First-principles data

DFT (PBEsol) gives HfNb2Sn (P21/m) a volume of 19.6 Å³/atom.

DFT-LDA predicts that Cr<sub>2</sub>Ga<sub>2</sub>Se<sub>5</sub> (No. 164) has a volume of 20.8 Å³/atom.

DFT (PBEsol) predicts that SbAl<sub>7</sub>P<sub>2</sub>As<sub>6</sub> (No. 6) has a volume of 23.0 Å³/atom.

CHGNet 0.3.0 (machine-learned potential) gives Hf4CoP (P4/mcc) (-0.75% uniaxial strain along [001]) a volume of 18.1 Å³/atom.